Calculated properties

According to PBEsol on HSE06 geometries, Zn-site Re in B4 ZnO (charge +2, spin 3/2, about Cs symmetry, nucleus: Re with 5 O at 1.92 to 2.09 Å, part of the defect and with the most spin) (remark: transition-metal guests' couplings missed their lab check; another electronic state than HSE06's; the orbital term is left out, and may be large) has an anisotropic ¹⁸⁷Re hyperfine constant b (A∥ = a + 2b) of -15.5 MHz.
According to r2SCAN on HSE06 geometries, Ga-site Re in beta-Ga₂O₃ (charge +3, spin 1/2, on the Ga site with 6 O at a mean 2.00 Å, about Cs symmetry, nucleus: Re with 6 O at 1.86 to 2.02 Å, part of the defect and with the most spin) (remark: transition-metal guests' couplings missed their lab check; the orbital term is left out, and may be large) has an anisotropic ¹⁸⁷Re hyperfine constant b (A∥ = a + 2b) of -215 MHz.